Calculated properties

Cs2KAsBr6 (space group Fm-3m, no. 225) | r2SCAN+rVV10 | calculated bandgap 3.16 eV
Ba3Au2In7 (space group R-3m, no. 166) | r2SCAN meta-GGA | average partial charge on barium by Bader partitioning 1.16 e | average partial charge on gold by Bader partitioning -0.94 e | average partial charge on indium by Bader partitioning -0.23 e
Ag3CrBr2Cl6 (space group C2/m) | HSE06 hybrid DFT | max abs(m) in Cr atomic spheres 2.75 μ_B | max abs(m) in Ag atomic spheres 0.33 μ_B | max abs(m) in Br atomic spheres 0.27 μ_B | max abs(m) in Cl atomic spheres 0.10 μ_B
Gd2Si2O7 (space group C2/m, no. 12) | r2SCAN meta-GGA | Pugh's ratio B/G 2.57 | longitudinal sound velocity 6.29 km s⁻¹ | shear wave velocity 3.18 km s⁻¹ | mean acoustic wave velocity 3.57 km s⁻¹ | Debye temperature T_D 447 K | theoretical minimum κ_L 1.2 W/m·K